Within the study of adsorption in HSE06 (starting from r2SCAN+rVV10's structures), the (101) surface of BaCaSn (Pnma) is found to have a sulfur adsorption energy calculated with the HSE06 hybrid functional of -2.20 eV.
Within r²SCAN, YSn$_2$ (Cmcm, No. 63) is found to have a mass density of 6.85 g/cm3, an E$_{compound}$ − E$_{competing}$ phases of -20 meV/atom, a cohesion energy of 4.19 eV atom⁻¹ and a DOS at the Fermi level of 0.39 per eV per atom.
The (110) facet of B2 NiAl was studied in RPBE, where its O adsorption energy (RPBE) equals -0.38 eV.
Zinc incorporated on the indium sublattice in In$_2$AlN$_3$ (Cmc2$_1$, No. 36) was studied in r2SCAN, against HSE06's band edges, where its distance of the deepest charge transition level from the closer band edge equals 0.58 eV and its dopant acceptor level above the VBM equals 0.58 eV.
The (010) facet of Nb$_2$SeF$_{14}$ (P2$_1$/c, No. 14) was studied in r2SCAN+rVV10, where its surface energy σ equals 0.13 J/m^2.
Within r²SCAN, Hf$_5$Pb$_3$B (P6$_3$/mcm, No. 193) is found to have an E$_f$ of -0.35 eV atom⁻¹.
perovskite NaSbO$_3$ (ion: O, by: vacancy, directions: 1) was studied in a learned potential (on structures that it relaxed and DFT didn't), where its O vacancy migration barrier along the lowest-energy path (machine-learning potential) equals 0.88 eV.
Within r²SCAN, KSbS$_2$ (C2/c, No. 15) is found to have a magnetic moment per atom of 0.00 Bohr magnetons per atom.
Within r²SCAN, CoRu$_5$Al$_6$ (Cmmm, No. 65) is found to have a bulk modulus B$_0$ of 205 GPa.
arsenopyrite-type FeAsSe was studied in r2SCAN+rVV10, where its bulk modulus B$_0$ equals 141 GPa.
Sc$_2$Co (I4/mmm, No. 139) (nonmagnetic calculation) was studied in r²SCAN, where its calculated E$_{gap}$ equals 0.00 eV.
Within HSE, ordered ZnTe$_{0.875}$S$_{0.125}$ (F$\bar{4}$3m, No. 216) is found to have a valence band complexity factor N$_v$*K* from HSE06 of 2.0, a hole mass m$_h$ along the lowest-mass direction with the HSE06 hybrid functional of 0.47 m_e, a HSE06 hole effective mass along the heaviest direction of 0.47 m_e, a minimum same-k energy spacing between the topmost valence band and the next near the valence band maximum in HSE06 of 0.00 eV, an assured hole Fermi surface complexity factor (HSE06) of 2.0 and an assured HSE06 hole DOS effective mass of 0.74 m_e.
La$_3$VO$_6$ (Cmc2$_1$, No. 36) was studied in HSE, where its calculated E$_g$^dir equals 2.59 eV.
Within r²SCAN, Li$_2$SnTeO$_6$ (Pnn2, No. 34) is found to have an energy of the self-trapped hole level above the valence band maximum of 2.12 eV and a self-trapping energy of the hole polaron of 0.77 eV.
The (102) facet of Cu$_2$InBSe$_4$ (I$\bar{4}$2m, No. 121) was studied in r²SCAN, where its E$_{vac}$ − E$_{VBM}$ equals 5.15 eV.
Ti$_2$Pd$_5$Ag$_4$Pb (P4/mmm, No. 123) was studied in r²SCAN, where its volume per atom equals 16.6 Å³ per atom.
InSbTe$_4$ (C2/m, No. 12) was studied in HSE, where its calculated E$_{gap}$ equals 0.00 eV.
Within r2SCAN+rVV10, RbSH (P2$_1$/m, No. 11) is found to have a magnetic moment per atom of 0.00 Bohr magnetons per atom.
PdAl$_4$Si (R$\bar{3}$m, No. 166) was studied in r²SCAN, where its volume per atom equals 17.4 Å³ per atom.
Within r²SCAN, BaCuSi2O6 (I4/mmm) is found to have a calculated E$_{gap}$ of 1.95 eV.
Within r²SCAN, SrDyCuSe$_3$ (Pnma, No. 62) is found to have a bulk modulus B$_0$ of 51 GPa.
BaSnS$_3$ (P2$_1$2$_1$2$_1$, No. 19) was studied in HSE, where its calculated E$_g$^dir equals 3.30 eV, its calculated band gap with SOC equals 3.27 eV, its mass density equals 3.88 g/cm3 and its E$_{compound}$ − E$_{competing}$ phases equals 5 meV/atom. Measurements on BaSnS3 (monoclinic) find a density of 4.14 g/cm³ (experimental).
Cd$_3$BeSe$_4$ (I$\bar{4}$2m, No. 121) was studied in r2SCAN+rVV10, where its mass density equals 5.50 g/cm3, its E$_{compound}$ − E$_{competing}$ phases equals 20 meV/atom and its cohesion energy equals 3.10 eV atom⁻¹.
Within r²SCAN, NaRu2GeN (Cmcm) is found to have a shear elastic modulus of 44 GPa and a Young modulus of 118 GPa.
Sc$_4$CoAs (P4/mcc, No. 124) was studied in r²SCAN, where its magnetic moment per atom equals 0.00 Bohr magnetons per atom.
Within r²SCAN, nitrogen at an interstitial site in Fe$_3$Ga$_2$ (R$\bar{3}$m, No. 166) is found to have a single-atom nitrogen binding energy in the host of 0.09 eV, a relaxation volume Ω$_{rel}$ of an interstitial nitrogen atom of 7.5 Å^3 and a ΔM$_{tot}$ of the cell on adding one N atom of -0.14 μ_B.
ordered MgSe$_{0.5}$S$_{0.5}$ (P$\bar{4}$m2, No. 115) was studied in r²SCAN, where its mass density equals 2.72 g/cm3, its E$_{compound}$ − E$_{competing}$ phases equals 25 meV/atom and its cohesion energy equals 3.77 eV atom⁻¹.
Within r²SCAN, NaBa$_3$BiO$_6$ (R$\bar{3}$c, No. 167) is found to have an E$_f$ of -2.30 eV atom⁻¹.
The (0001) facet of MAX-phase Mn$_2$GaC was studied in r²SCAN (remark: on the Mn side of (0001), next to Mn), where its r2SCAN N$_2$(g) dissociative chemisorption barrier equals 1.46 eV, its E$_a$(N$_2$* dissociation, r2SCAN) equals 2.14 eV, its r2SCAN saddle-point energy for N$_2$ dissociation equals 1.461 eV and its r²SCAN co-adsorption energy of adjacent N$_2$ fragments equals -0.49 eV.
Within r2SCAN+rVV10, Ba$_3$PdAs$_2$ (Pnma, No. 62) is found to have a volume per atom of 31.3 Å³ per atom.
Within the study of doping limits (r2SCAN, against HSE06's band edges), Hf(CN2)2 (Pbcn) is found to have a depth of the n-type pinning level below the bottom of the conduction band of 0.38 eV.
Mn$_5$PdS$_8$ (C2/m, No. 12) was studied in r²SCAN, where its shear elastic modulus equals 22 GPa and its Young modulus equals 61 GPa.